We ran ωB97M-V/SMD//B3LYP-D4 on the cleavage of the Si–Ge bond by aqueous HF2⁻ in the Si(GeH3)3-GeH3 cluster model of SiGe (3 extra explicit H2O, [etchant] = 1 M, associative pathway) (remark: this method missed its lab check) and found that its ΔE_elec of the reactant complex vs. separated reactants is -25.5 kJ mol⁻¹, its ΔE_elec of TS1 (Si–F formation, 2 H transfers) vs. separated reactants is 11.5 kJ mol⁻¹, its electronic energy of the first intermediate (adduct) relative to the separated reactants is 8.9 kJ mol⁻¹, its electronic energy of the second transition state (Si–Ge bond breaking) with respect to the isolated reactants is 44.0 kJ mol⁻¹, its electronic energy of the second intermediate (bond cleaved, new group on the central atom) relative to the separated reactants is 38.0 kJ mol⁻¹ and its electronic energy ΔE of the third TS (transfer of H) measured from the isolated reactants is 46.3 kJ mol⁻¹.
We ran ωB97M-V/SMD//B3LYP-D4 on the aqueous cleavage of the Ga-As bond of Ga(OH)2(H2O)-AsH2 (a cluster model of GaAs) by H3PO4 (no further explicit waters, etchant at 1 mol/L, a path on which the metal first binds the new group) (remark: this method missed its lab check; includes the metal's uptake of water; the metal may hold too few waters) and found that its ΔE_elec of the reactant complex vs. separated reactants is -94.6 kJ mol⁻¹, its TS1 electronic energy relative to the free reactants (Ga-O bond forms) is -63.7 kJ mol⁻¹, its electronic energy of INT1 (scissile bond intact, new group other than water bound to the metal) relative to the isolated reactants is -110.9 kJ mol⁻¹, its electronic energy of the second transition state (3 hydrogen transfers) with respect to the isolated reactants is -23.9 kJ mol⁻¹, its IM2 electronic energy vs. isolated reactants (non-water ligand added to metal, target bond unbroken) is -79.8 kJ mol⁻¹ and its ΔE_elec of the product complex vs. separated reactants is -70.6 kJ mol⁻¹.
When the aqueous oxidation of the In-Sb bond of In(OH)2(H2O)-SbH2 (a cluster model of InSb) by Br2 (3 further explicit waters, etchant at 1 mol/L) is calculated with ωB97M-V/SMD//B3LYP-D4 (remark: this method missed its lab check; includes the metal's uptake of water; the metal may hold too few waters), the ΔE_elec of the reactant complex vs. separated reactants is -46.9 kJ mol⁻¹ and the ΔE_elec of the product complex vs. separated reactants is -361.5 kJ mol⁻¹.
When the oxidation of the Ga–N bond in the GaN cluster model Ga(OH)2(H2O)-NH2 by H2O2 in aqueous solution (3 additional explicit water molecules, 1 M etchant, stepwise oxidation) is calculated with ωB97M-V/SMD//B3LYP-D4 (remark: this method missed its lab check; includes the metal's uptake of water; the metal may hold too few waters), the ΔE_elec of the reactant complex vs. separated reactants is -53.6 kJ mol⁻¹, the ΔE_elec of TS1 (Ga–O formation, 2 H transfers) vs. separated reactants is 11.9 kJ mol⁻¹, the reaction intermediate electronic energy (bond not yet cleaved, incoming non-water group coordinated to the metal, zero at infinitely separated reactants) is -41.7 kJ mol⁻¹ and the ΔE_elec of the product complex vs. separated reactants is -137.8 kJ mol⁻¹.
We ran ωB97M-V/SMD//B3LYP-D4 on the cleavage of the Ge–Si bond by aqueous OH⁻ in the Ge(SiH3)(OH)2-SiH3 cluster model of SiGe (3 extra explicit H2O, [etchant] = 1 M, associative pathway) (remark: this method missed its lab check) and found that its ΔE_elec of the reactant complex vs. separated reactants is -58.5 kJ mol⁻¹, its Eel(TS1) − Eel(separated reactants) for Ge–O bond formation with H transfer is -30.0 kJ mol⁻¹, its electronic energy of the first intermediate (adduct) relative to the separated reactants is -55.7 kJ mol⁻¹, its electronic energy of the second transition state (Ge–Si bond breaking) with respect to the isolated reactants is -2.3 kJ mol⁻¹, its electronic energy of the second intermediate (bond cleaved, new group on the central atom) relative to the separated reactants is -0.9 kJ mol⁻¹ and its electronic energy ΔE of the third TS (transfer of H) measured from the isolated reactants is 20.0 kJ mol⁻¹.
When the aqueous cleavage of the Ge-H bond of Ge(SiH3)F2-H (a cluster model of SiGe) by F⁻ (3 further explicit waters, etchant at 1 mol/L, associative path) is calculated with ωB97M-V/SMD//B3LYP-D4 (remark: this method missed its lab check), the ΔE_elec of the reactant complex vs. separated reactants is -29.3 kJ mol⁻¹, the ΔEel(separated reactants → intermediate adduct) is -67.8 kJ mol⁻¹, the electronic energy of the second transition state relative to the separated reactants (Ge-O forms, Ge-H breaks and 3 H transfers) is 74.9 kJ/mol and the ΔE_elec of the product complex vs. separated reactants is -75.6 kJ mol⁻¹.
When Si-Si scission by OH⁻(aq) (Si model cluster: SiH2(OH)-SiH2SiH3) (3 extra explicit H2O, [etchant] = 1 M, associative pathway) is calculated with ωB97M-V/SMD//B3LYP-D4 (remark: this method missed its lab check), the ΔE_elec of the reactant complex vs. separated reactants is -79.4 kJ mol⁻¹, the TS1 electronic energy relative to the free reactants (Si-O bond forms) is -36.4 kJ mol⁻¹, the electronic energy of the first intermediate (adduct) relative to the separated reactants is -69.4 kJ mol⁻¹, the ΔEel(TS2, Si–Si cleavage) vs. separated reactants is -63.3 kJ mol⁻¹, the electronic energy of the second intermediate (bond cleaved, new group on the central atom) relative to the separated reactants is -97.4 kJ mol⁻¹ and the electronic energy ΔE of the third TS (transfer of H) measured from the isolated reactants is -72.8 kJ mol⁻¹.
We ran ωB97M-V/SMD//B3LYP-D4 on the aqueous-phase reaction in which H2O2 oxidizes the Si-H bond of a Si(GeH3)3-H cluster used to model SiGe (3 additional explicit water molecules, 1 M etchant, stepwise oxidation) (remark: this method missed its lab check) and found that its ΔE_elec of the reactant complex vs. separated reactants is -24.7 kJ mol⁻¹, its ΔE_elec of TS1 (Si–O formation, 2 H transfers) vs. separated reactants is 57.3 kJ mol⁻¹, its ΔEel(separated reactants → intermediate adduct) is 55.7 kJ mol⁻¹, its electronic energy of the second transition state relative to the separated reactants (H-O forms, Si-H breaks and O-O breaks) is 99.5 kJ/mol and its ΔE_elec of the product complex vs. separated reactants is -442.7 kJ mol⁻¹.
We ran ωB97M-V/SMD//B3LYP-D4 on the aqueous cleavage of the Ga-N bond of [Ga(OH)3-NH2]⁻ (a cluster model of GaN in an alkali) by F⁻ (microsolvated by 3 extra waters, 1 mol/L etchant, metal binds the entering ligand first) (remark: this method missed its lab check; continuum solvation is poor at so high a charge; includes the metal's uptake of water; the metal may hold too few waters) and found that its ΔE_elec of the reactant complex vs. separated reactants is -75.6 kJ mol⁻¹, its TS1 electronic energy relative to the free reactants (Ga-F bond forms) is -30.9 kJ mol⁻¹, its reaction intermediate electronic energy (bond not yet cleaved, incoming non-water group coordinated to the metal, zero at infinitely separated reactants) is -53.3 kJ mol⁻¹, its electronic energy of the second transition state (Ga–N bond breaking) with respect to the isolated reactants is -35.6 kJ mol⁻¹ and its ΔE_elec of the product complex vs. separated reactants is -67.6 kJ mol⁻¹.
We ran ωB97M-V/SMD//B3LYP-D4 on the oxidation of the Si–Ge bond in the SiGe cluster model SiH2(OH)-Ge(SiH3)3 by H2O2 in aqueous solution (3 additional explicit water molecules, 1 M etchant, stepwise oxidation) (remark: this method missed its lab check) and found that its ΔE_elec of the reactant complex vs. separated reactants is -39.5 kJ mol⁻¹, its Eel(TS1) − Eel(separated reactants) for Si–O bond formation with H transfer is 7.7 kJ mol⁻¹, its electronic energy of the first intermediate (adduct) relative to the separated reactants is 6.9 kJ mol⁻¹, its electronic energy of the second transition state (2 hydrogen transfers) with respect to the isolated reactants is 10.1 kJ mol⁻¹, its electronic energy of the second intermediate (adduct) relative to the isolated reactants is -24.2 kJ mol⁻¹ and its electronic energy of the third transition state relative to the separated reactants (Ge-O forms, Si-Ge breaks, O-O breaks and 2 H transfers) is 36.3 kJ/mol.
When the aqueous cleavage of the Ge-O bond of Ge(GeH3)3-OH (a cluster model of germanium) by HF2⁻ (3 extra explicit H2O, [etchant] = 1 M, associative pathway) is calculated with ωB97M-V/SMD//B3LYP-D4 (remark: this method missed its lab check), the ΔE_elec of the reactant complex vs. separated reactants is -38.8 kJ mol⁻¹, the ΔE_elec of TS1 (Ge–F formation, 2 H transfers) vs. separated reactants is 8.6 kJ mol⁻¹, the electronic energy of the first intermediate (adduct) relative to the separated reactants is -42.7 kJ mol⁻¹, the Eel(TS2, H transfer) − Eel(separated reactants) is -11.8 kJ mol⁻¹, the electronic energy of the second intermediate (adduct) relative to the isolated reactants is -21.4 kJ mol⁻¹ and the electronic energy of the third transition state relative to the separated reactants (Ge-O breaks and 2 H transfers) is 3.6 kJ/mol.
When the aqueous oxidation of the Si-Si bond of Si(OH)3-SiH3 (a cluster model of silicon) by peracetic acid with HF (3 further explicit waters, etchant at 1 mol/L, its parts already together, multistep oxidation) is calculated with ωB97M-V/SMD//B3LYP-D4 (remark: this method missed its lab check), the ΔE_elec of the reactant complex vs. separated reactants is -46.7 kJ mol⁻¹, the ΔE_elec of TS1 (Si–O formation, 2 H transfers) vs. separated reactants is 5.0 kJ mol⁻¹, the ΔEel(separated reactants → intermediate adduct) is 2.9 kJ mol⁻¹, the electronic energy of the second transition state relative to the separated reactants (Si-O forms, Si-Si breaks, O-O breaks and H transfer) is 20.3 kJ/mol and the ΔE_elec of the product complex vs. separated reactants is -603.1 kJ mol⁻¹.
When the aqueous cleavage of the B-N bond of B(OH)2-NHB(NH2)2 (a cluster model of boron nitride) by water (helped by H3PO4) (3 extra explicit H2O, [etchant] = 1 M, associative pathway) is calculated with ωB97M-V/SMD//B3LYP-D4 (remark: this method missed its lab check), the ΔE_elec of the reactant complex vs. separated reactants is -77.9 kJ mol⁻¹, the TS1 electronic energy relative to the free reactants (B-O bond forms) is -34.1 kJ mol⁻¹, the electronic energy of the first intermediate (adduct) relative to the separated reactants is -53.1 kJ mol⁻¹, the Eel(TS2, H transfer) − Eel(separated reactants) is -46.0 kJ mol⁻¹, the electronic energy of the second intermediate (adduct) relative to the isolated reactants is -65.4 kJ mol⁻¹ and the ΔE(TS3, B–N cleavage) relative to isolated reactants is -55.5 kJ mol⁻¹.
When the aqueous cleavage of the Hf-O bond of Hf(OH)3-OHf(OH)3 (a cluster model of HfO2) by HF with H3O⁺ (3 further explicit waters, etchant at 1 mol/L, its parts already together, a path on which the metal first binds the new group) is calculated with ωB97M-V/SMD//B3LYP-D4 (remark: this method missed its lab check; includes the metal's uptake of water; the metal may hold too few waters; forms with a further bridge, which can be much lower, were left out), the ΔE_elec of the reactant complex vs. separated reactants is -244.5 kJ mol⁻¹, the TS1 electronic energy relative to the free reactants (Hf-F bond forms) is -215.5 kJ mol⁻¹, the reaction intermediate electronic energy (bond not yet cleaved, incoming non-water group coordinated to the metal, zero at infinitely separated reactants) is -289.1 kJ mol⁻¹, the electronic energy of the second transition state (Hf–O bond breaking) with respect to the isolated reactants is -224.7 kJ mol⁻¹ and the ΔE_elec of the product complex vs. separated reactants is -255.9 kJ mol⁻¹.
We ran ωB97M-V/SMD//B3LYP-D4 on Si-Cl hydrolysis (aq., HF-assisted, Si(SiH3)3-Cl cluster for post-halogen-etch Si) (3 extra explicit H2O, [etchant] = 1 M, associative pathway) (remark: this method missed its lab check) and found that its ΔE_elec of the reactant complex vs. separated reactants is -31.7 kJ mol⁻¹, its ΔEel(separated reactants → intermediate adduct) is -32.1 kJ mol⁻¹, its electronic energy ΔEel of the second TS (H transfer with rupture of the Si–Cl bond) referenced to the infinitely separated reactants is -24.4 kJ mol⁻¹ and its ΔE_elec of the product complex vs. separated reactants is -41.9 kJ mol⁻¹.
When acidic Y–O hydrolysis (cluster: YCl2(H2O)-OY(OH)2(H2O), model for: Y2O3, etchant: aq. H3O⁺) (hydrolysis in 1 M etchant with 3 extra explicit solvent waters) is calculated with ωB97M-V/SMD//B3LYP-D4 (remark: this method missed its lab check; includes the metal's uptake of water; the metal may hold too few waters; forms with a further bridge, which can be much lower, were left out), the ΔE_elec of the reactant complex vs. separated reactants is -221.6 kJ mol⁻¹, the electronic energy of the Y–O bond-breaking TS with respect to the isolated reactants is -169.5 kJ mol⁻¹ and the ΔE_elec of the product complex vs. separated reactants is -187.0 kJ mol⁻¹.
When the aqueous cleavage of the Si-O bond of Si(OSiH3)(OH)F-OSiH3 (a cluster model of SiO2) by HF (3 further explicit waters, etchant at 1 mol/L, associative path) is calculated with ωB97M-V/SMD//B3LYP-D4 (remark: this method missed its lab check), the ΔE_elec of the reactant complex vs. separated reactants is -35.9 kJ mol⁻¹, the ΔE_elec of TS1 (Si–F formation, 2 H transfers) vs. separated reactants is -18.6 kJ mol⁻¹, the electronic energy of the first intermediate (adduct) relative to the separated reactants is -43.1 kJ mol⁻¹, the Eel(TS2, H transfer) − Eel(separated reactants) is -26.4 kJ mol⁻¹, the electronic energy of the second intermediate (adduct) relative to the isolated reactants is -31.5 kJ mol⁻¹ and the ΔE(TS3, Si–O cleavage) relative to isolated reactants is -26.3 kJ mol⁻¹.
When Si-Si scission by OH⁻(aq) (Si model cluster: Si(OH)3-SiH3) (6 extra explicit H2O, [etchant] = 1 M, associative pathway) is calculated with ωB97M-V/SMD//B3LYP-D4 (remark: this method missed its lab check), the ΔE_elec of the reactant complex vs. separated reactants is -89.1 kJ mol⁻¹, the Eel(TS1) − Eel(separated reactants) for Si–O bond formation with H transfer is -41.2 kJ mol⁻¹, the electronic energy of the first intermediate (adduct) relative to the separated reactants is -67.5 kJ mol⁻¹, the ΔEel(TS2, Si–Si cleavage) vs. separated reactants is -57.6 kJ mol⁻¹, the electronic energy of the second intermediate (bond cleaved, new group on the central atom) relative to the separated reactants is -93.7 kJ mol⁻¹ and the electronic energy ΔE of the third TS (transfer of H) measured from the isolated reactants is -73.3 kJ mol⁻¹.
We ran ωB97M-V/SMD//B3LYP-D4 on aqueous Si-O scission with the H3PO4/H3O⁺ pair as the etchant (Si(OH)F2-OSiH3 cluster for SiO2) (extra explicit H2O: 3, etchant: 1 mol/L, preassociated, mechanism: associative) (remark: this method missed its lab check) and found that its ΔE_elec of the reactant complex vs. separated reactants is -41.5 kJ mol⁻¹, its TS1 electronic energy relative to the free reactants (Si-O bond forms) is -32.4 kJ mol⁻¹, its electronic energy of the first intermediate (adduct) relative to the separated reactants is -42.0 kJ mol⁻¹, its Eel(TS2, H transfer) − Eel(separated reactants) is -13.9 kJ mol⁻¹, its electronic energy of the second intermediate (adduct) relative to the isolated reactants is -16.0 kJ mol⁻¹ and its ΔE(TS3, Si–O cleavage) relative to isolated reactants is -9.7 kJ mol⁻¹.
We ran ωB97M-V/SMD//B3LYP-D4 on hydrolysis of the Ti–N bond by liquid water in the Ti(OH)3-NHTi(OH)3 cluster model of an oxidized titanium nitride surface (hydrolysis in pure water, 3 additional explicit water molecules) (remark: this method missed its lab check; includes the metal's uptake of water; the metal may hold too few waters; forms with a further bridge, which can be much lower, were left out) and found that its ΔE_elec of the reactant complex vs. separated reactants is -79.1 kJ mol⁻¹, its electronic energy of the Ti–N bond-breaking TS with respect to the isolated reactants is -42.5 kJ mol⁻¹ and its ΔE_elec of the product complex vs. separated reactants is -109.8 kJ mol⁻¹.
We ran ωB97M-V/SMD//B3LYP-D4 on attack by HF(aq) on the SiON model cluster Si(NHSiH3)(OSiH3)(OH)-OSiH3 with rupture of the Si–O bond (3 extra explicit H2O, [etchant] = 1 M, associative pathway) (remark: this method missed its lab check) and found that its ΔE_elec of the reactant complex vs. separated reactants is -26.9 kJ mol⁻¹, its TS1 electronic energy relative to the free reactants (Si-F bond forms) is -10.9 kJ mol⁻¹, its electronic energy of the first intermediate (adduct) relative to the separated reactants is -33.2 kJ mol⁻¹, its Eel(TS2, H transfer) − Eel(separated reactants) is -28.5 kJ mol⁻¹, its electronic energy of the second intermediate (adduct) relative to the isolated reactants is -31.6 kJ mol⁻¹ and its ΔE_elec of the adduct intermediate Int3 vs. separated reactants is -31.1 kJ mol⁻¹.